{"formula": "AlN", "case": "(H_i–V_N) defect complex, charge -1, spin 1/2, about C1 symmetry, nucleus: Al with 3 N at 1.90 to 1.92 Å, with the most spin", "xc": "HSE", "remark": "the isotropic part lacks core polarization", "isotropic hyperfine parameter a for ²⁷Al [MHz]": 255, "²⁷Al anisotropic hyperfine constant b (A∥ = a + 2b) [MHz]": 17.6}
{"formula": "gaseous Ru(PH3)", "case": "name: (phosphine)ruthenium", "xc": "CCSD(T)//ωB97X-D3(BJ)", "remark": "not checked against measurements; a species has a lower, rearranged form", "first vertical ionization energy [eV]": 6.49, "adiabatic ionization energy (AIE) [eV]": 6.30, "vertical electron affinity [eV]": 0.65}
{"formula": "gaseous SeMe(SMe)", "case": "name: (methanethiolato)(methyl)selenium", "xc": "ωB97X-D3(BJ)", "distance between the central Se atom and a coordinating C atom [angstrom]": 1.944, "selenium–sulfur distance [angstrom]": 2.166, "θ_C-Se-S [°]": 100}
{"formula": "the reaction SiCl3N(C(CH3)(NCH3))(CH3)* → Me-amd* + SiCl3* on Ni/Si-terminated NiSi(111)", "case": "Me-amd: N,N'-dimethylacetamidinate", "xc": "harmonic transition-state theory on r²SCAN+rVV10//rev-vdW-DF2", "remark": "the same calculation in rev-vdW-DF2 missed its lab check on barriers; only an estimate, as no saddle converged", "log₁₀(k_−1/s⁻¹), reverse step, per site with θ = 1 for each reacting adsorbate, T = 300 °C": -7.2, "log10 γ at 300 °C, γ = reaction probability per gas-surface collision": -1.2}
{"formula": "aqueous conversion of [Zr(C10H12N2O8)(H2O)2] (dodecahedral, singlet, ligand bound by 2 amine N and 4 carboxyl O) to [Zr(C10H12N2O8)(H2O)] (pentagonal bipyramidal, singlet, ligand bound by 2 amine N and 4 carboxyl O)", "case": "balanced by liquid water; ligand, in any protonation state: ethylenediaminetetraacetate", "xc": "PBE0-D3(BJ)/SMD//B3LYP-D4 with no outer waters", "remark": "not checked against measurements", "change in standard Gibbs free energy at 25 °C [kJ mol⁻¹]": 8.6}
{"formula": "a-InGaZnO4 obtained at a quenching rate of 270 K ps⁻¹", "case": "O atom (neighbours Ga at 1.83 Å (which has 5 O), Zn at 1.90 Å (4 O), Zn at 1.94 Å (4 O); 3.6 Å from the defect) at an O vacancy holding one H (charge +1; as H on metal; the missing O was bonded to 2 In and 2 Ga; nearest metals Ga at 1.9 Å, In at 2.2 Å, Ga at 2.6 Å, In at 2.8 Å and In at 3.5 Å)", "xc": "r²SCAN ΔSCF", "remark": "not checked against measurements; a learned potential made the glass; without the cell's charged background, about 0.2 eV higher per unit of positive charge", "O 1s chemical shift in binding energy, referenced to the average of all O sites in the defect-free film [eV]": -0.71}
{"formula": "reaction Al(C2H5)(Cp)* → Al(C2H5)* + (Cp)* on Al-terminated RuAl(100)", "xc": "r²SCAN+rVV10//rev-vdW-DF2", "remark": "this method puts whole depositions too far uphill", "surface reaction energy ΔE, each adsorbate in its own cell [eV]": 0.55}
{"formula": "reaction AlH(Me-amd)* → Al(Me-amd)* + H* on Al/Ir-terminated IrAl(110)", "case": "Me-amd: N,N'-dimethylacetamidinate", "xc": "harmonic transition-state theory on RPBE//rev-vdW-DF2", "remark": "a bond is so stretched that an adsorbate may be little more than its pieces", "log10 of the rate constant of the forward reaction in s⁻¹ at 200 °C": 11.7, "log10 of the rate constant of the forward reaction in s⁻¹ at 300 °C": 12.0, "log10 of the rate constant of the forward reaction in s⁻¹ at 400 °C": 12.2}
{"formula": "Cu substituting for Co at the coincidence interface of Si-terminated CoSi2(111) with Ti(0001)", "case": "1 solute per 0.86 nm², 7:12 surface unit cell match, twist angle 10.9°, Ti strain -2.2% and -2.2%", "xc": "r²SCAN", "remark": "not checked against measurements; an idealized interface, with no sites tried inside the Ti; the partner has distorted; the fracture surfaces are metastable; the host has moments that may be an artifact; the interface was relaxed in a higher electronic state; the conductor would break within itself first", "free-surface segregation energy from a substitutional site in bulk CoSi2 (negative if bound), solute on the CoSi2 fracture surface [eV]": -0.58}
{"formula": "rutile TiO2", "case": "(111) film strained 50% of the way to the lattice of WO2, space group C2/c, the ideal rutile cell's axes a ≤ b, single domain at 0 K and fixed strain", "xc": "r²SCAN+rVV10 with PBEsol's Born charges and ε∞", "remark": "this method missed its lab check; undoped rutile TiO2 comes out much too soft", "average static dielectric constant": 150, "out-of-plane static κ": 164, "static dielectric constant along a": 108, "static relative permittivity along the b axis": 108, "static dielectric constant along c": 233}
{"formula": "wurtzite AlN doped with 4.17% Cr on the cation sites", "case": "σ = 0, single SQS configuration, Al46Cr2N48", "xc": "HSE", "remark": "not checked against measurements", "a [angstrom]": 3.116, "c-axis lattice parameter [angstrom]": 4.961}
{"formula": "the gas-phase dissociative ionization e⁻ + BiPh2 → BiPh + Ph⁺ + 2 e⁻", "xc": "PBE0-D3(BJ)//ωB97X-D3(BJ)", "remark": "not checked against measurements", "0 K thermochemical limit for the reaction [eV]": 10.46}
{"formula": "Mo(110)-(2×1) with 0.5 ML of O in threefold hollow sites", "case": "Cl atom (bonded to 3 Mo of the surface) of reacted SiCl4 (split into Cl3Si (on O) and Cl (on Mo)), surface coverage 0.89 nm⁻²", "xc": "RPBE ΔSCF on r²SCAN+rVV10 geometries", "remark": "its lab check passed, but had no case like this; other products may be lower", "Cl 2p3/2 BE (vs. EF, one-point calibration to experiment) [eV]": 199.13}
{"formula": "a-C:H with a hydrogen content of 36 at.% (simulation cell C96H54)", "case": "one He atom, at the minimum-energy site of one simulation cell, centre 2.92 Å from the closest atom of the guest-free glass, closest contact He···H = 2.92 Å", "xc": "r²SCAN on r²SCAN+rVV10 geometries", "remark": "not checked against measurements; the glass is a bond-switching model", "dissolution energy (referenced to the free gas, negative if favorable) [eV]": 0.00}
{"formula": "gaseous SiMeBr2⁻", "case": "singlet, anion of: dibromo(methyl)silicon", "xc": "ωB97X-D3(BJ)", "zero-point vibrational energy [eV]": 1.050, "smallest harmonic wavenumber [1/cm]": 94, "largest harmonic wavenumber [1/cm]": 3130}
{"formula": "interstitial O at the asymmetric 61.9° grain boundary (1 -5 5)/(-7 -1 1) (Σ17) in fluorite CoSi2", "case": "site ranked 3 of 77 from the most stable by a learned potential, 0.99 solute atoms per nm²", "xc": "r²SCAN", "remark": "not checked against measurements; may depend on the cell's size", "segregation energy relative to the most stable site in bulk CoSi2 (negative if bound) [eV]": -1.37}